{"formula": "L10 MnGa", "sg": "P4/mmm", "case": "(110) surface, 9.6 Å film", "xc": "DFT (PBE)", "density of states within about 0.2 eV of the Fermi energy [states/eV per atom]": 0.660, "spin polarisation of the electronic states near the Fermi level [%]": -14.02, "maximum local spin moment [Bohr magnetons]": 3.153}
{"formula": "Pd2InSb", "sg": "P4/mmm", "xc": "DFT (PBE)", "density of states within about 0.4 eV of the Fermi energy [states/eV per atom]": 0.391}
{"formula": "zinc-blende gallium(III) antimonide", "case": "Te atom occupying a Sb lattice site, 1 of 16 replaced", "xc": "DFT (PBEsol)", "remark": "doubtful", "substitution energy [eV]": 0.3}
{"formula": "ZrMoS4", "sg": "P-6m2", "case": "neutral S-on-Mo antisite, 24-atom cell", "xc": "DFT-LDA", "remark": "doubtful: the average over energy may be far from the value at the Fermi level itself, and can even change the other way", "density of states within about 0.4 eV of the Fermi energy [states/eV per atom]": 0.344}
{"formula": "Al6PAs3Sb2", "sg": "Cm", "case": "neutral As vacancy (site 3 of 3), 36-site supercell", "xc": "DFT (PBE)", "remark": "doubtful", "total magnetic moment per cell [Bohr magnetons]": 0.452, "maximum local spin moment [Bohr magnetons]": 0.025}
{"formula": "vanadium(IV) sulfide (VS2)", "sg": "P-3m1", "case": "sheet, 2-layer", "xc": "PBE+D3(BJ)", "density of states within about 0.2 eV of the Fermi energy [states/eV per atom]": 0.694}
{"formula": "HfO2", "sg": "Pca21", "case": "(010) surface, 10.1 Å film", "xc": "DFT (PBEsol)", "computed band-gap energy [eV]": 3.5, "expt.": "bulk HfO2 (phase not stated): band gap = 5.8 eV (approximate)"}
{"formula": "rock-salt scandium mononitride", "case": "(0 0 1) facet, d_slab = 13.4 Å", "xc": "DFT (PBE)", "density of states within about 0.2 eV of the Fermi energy [states/eV per atom]": 0.014}
{"formula": "SnSi2CGe2", "sg": "Imm2", "xc": "DFT (PBEsol)", "density of states within about 0.2 eV of the Fermi energy [states/eV per atom]": 0.237}
{"formula": "HfZrS4", "sg": "C2/m", "case": "sheet, 1L", "xc": "r²SCAN+D3(BJ)", "electron affinity χ [eV]": 5.2}
{"formula": "fcc copper", "case": "(1 1 0) facet, d_slab = 3.8 Å", "xc": "DFT (r2SCAN)", "remark": "doubtful", "density of states within about 0.2 eV of the Fermi energy [states/eV per atom]": 0.305}
{"formula": "Ru11Rh", "sg": "Amm2", "xc": "DFT (r2SCAN)", "density of states within about 0.4 eV of the Fermi energy [states/eV per atom]": 0.790}
{"formula": "wurtzite magnesium telluride", "sg": "P63mc", "case": "(10-10) facet, d_slab = 16.0 Å", "xc": "WC", "computed minimum direct energy gap [eV]": 2.337, "expt.": "bulk MgTe (β, wurtzite, P63mc): band gap = 3.49 eV (direct)"}
{"formula": "Ge5Si", "sg": "Imm2", "case": "(0 1 0) facet, H-capped slab of thickness 12.1 Å", "xc": "DFT (PBE)", "computed minimum direct energy gap [eV]": 1.001}
{"formula": "Cd3Hg3SSe5", "sg": "P3m1", "xc": "SCAN", "computed energy gap between occupied and unoccupied states [eV]": 0.000}
{"formula": "brookite titania", "sg": "Pbca", "xc": "DFT (PBE)", "computed band-gap energy [eV]": 2.3, "expt.": "band gap = 3.0 eV (brookite)"}
{"formula": "Ta2Nb3CN4", "sg": "I4/mmm", "xc": "PET-OMat-S (machine-learned potential)", "lowest optical phonon frequency at Γ (imaginary shown as negative) [cm⁻¹]": 58.14}
{"formula": "Na3As-type trisodium antimonide", "case": "(10-10) facet, d_slab = 4.6 Å", "xc": "HSE06@PBE", "computed band-gap energy [eV]": 0.9, "expt.": "bulk Na3Sb (α, P63/mmc): band gap = 1.1 eV"}
{"formula": "L10 NiFe", "sg": "P4/mmm", "case": "(110) surface, 5.2 Å film", "xc": "DFT (PBEsol)", "electron work function [eV]": 4.8}
{"formula": "SnSi3Ge2C2", "sg": "Cm", "xc": "DFT (r2SCAN)", "mass density [g cm⁻³]": 4.651, "mean nearest-neighbour (NN) spacing [Å]": 2.096, "cell length a [Å]": 11.84, "cell parameter along the b axis [Å]": 3.523, "c-axis lattice parameter [Å]": 6.462, "conventional-cell β [°]": 99.46}
{"formula": "NbSSe", "sg": "Pm", "xc": "PBE+D3(BJ)", "computed band-gap energy [eV]": 0.0}
{"formula": "Hf3ZrNb2N6", "sg": "P3m1", "case": "P atom occupying a N lattice site (site 2 of 6), 1 of 18 replaced", "xc": "DFT (PBEsol)", "remark": "doubtful: it includes the strain energy of another functional's geometry", "substitution energy [eV]": 3.2}
{"formula": "Si5C2Ge3", "sg": "Cm", "case": "(0 1 0) facet, d_slab = 7.1 Å", "xc": "DFT (PBEsol)", "surface formation energy [J/m²]": 0.9}
{"formula": "NiAs-type chromium(II) telluride", "case": "I atom occupying a Te lattice site, I doping level: 16.7%", "xc": "DFT-LDA", "density of states within about 0.4 eV of the Fermi energy [states/eV per atom]": 0.780, "spin polarisation of the electronic states near the Fermi level [%]": 27.21, "total magnetic moment per cell [Bohr magnetons]": 20.93, "maximum local spin moment [Bohr magnetons]": 3.229}